{"compound": "Ga₂TeSe", "space_group": "R3m", "system": "two-dimensional structure, 2L", "method": "PET-OMat-S+D3(BJ) (machine-learned potential)", "cleavage energy [J/m2]": 0.31}
{"compound": "SnSi₂O₆", "space_group": "C222", "method": "rSCAN", "remark": "doubtful: it includes the strain energy of another functional's geometry", "formation energy [eV/atom]": -2.50}